Simulation summary

r²SCAN on r²SCAN+rVV10 geometries run on monoclinic HfO2(-111) hydroxylated to 2.3 bridged and 2.3 terminal OH groups/nm², C atom (in C4H12N2Sb; bonded to 3 H and N; 1.2 Å above the adsorbate-free surface's top heavy atom) of the adsorbed product of the step O-H* + Sb(NMe2)3 → O-Sb(NMe2)2* + HNMe2, surface coverage 0.76 nm⁻² (remark: the product may have lower forms; less sure, as electrons probably drifted into a level that the hole pulls down) finished: Bader charge on C in the core-hole state, including the charge of the hole = -0.84 e, increase in the adsorbate's Bader electron population with the core hole (an overestimate of the charge transfer) = 0.18
r²SCAN ΔSCF on r²SCAN+rVV10 geometries run on (101) surface of α-cristobalite SiO2 with a single-silanol density of 4.9 nm⁻², C atom (in a molecule with no bond to the surface; bonded to 2 H, C and Ru) of intact adsorbed RuCpEt(CO)2, surface coverage 0.61 nm⁻² (remark: its lab check passed, but had no case like this) finished: C 1s binding energy (referenced to the vacuum level of the adsorbate-free surface, calibrated to one measured line) = 289.67 eV